Simulation summary

The reaction Hf* + 4 F* + 4 HI(g) → HfI4(g) + 4 HF(g) at the added Hf atom (originally bonded to 6 F) on HfF₄(100) slab with one more HfF₄ unit (1.52 nm² slab cell) was studied in HSE06-D3(BJ)//r²SCAN+rVV10 (remark: r2SCAN+rVV10 missed its lab check on which materials etch), where its overall reaction energy per atom removed equals 2.51 eV.

Within HSE06-D3(BJ)//r²SCAN+rVV10, the reaction La* + 3 Cl* + 3 iPrOH(g) → La vacancy + La(OiPr)3(g) + 3 HCl(g) at a top La atom (originally bonded to 8 Cl) on LaCl₃(101̄0) slab (1.96 nm² slab cell) (remark: r2SCAN+rVV10 missed its lab check on which materials etch) is found to have an overall reaction energy per atom removed of 6.91 eV.

The etch reaction GaF3(s) + 3 H2O(g) → Ga(OH)3(g) + 3 HF(g) of bulk GaF3 in R-3c was studied in rev-vdW-DF2//r²SCAN+rVV10 (remark: only r2SCAN+rVV10 has a lab check's verdict), where its overall reaction energy per atom removed equals 2.83 eV.

The reaction Hf* + 4 F* + 4 NH3(g) → Hf vacancy + Hf(NH2)4(g) + 4 HF(g) at a top Hf atom (originally bonded to 6 F; already out on the surface, 6.3 Å from its lattice site) on fluorinated monoclinic HfO2(-111), with 18.3 F per nm² (in a rebuilt form of the surface, 1.31 nm² cell) was studied in HSE06-D3(BJ)//r²SCAN+rVV10 (remark: r2SCAN+rVV10 missed its lab check on which materials etch; the surface has many rebuilt forms, and lower ones may exist; the surface is metastable, as it has a lower form), where its overall reaction energy per atom removed equals 7.19 eV.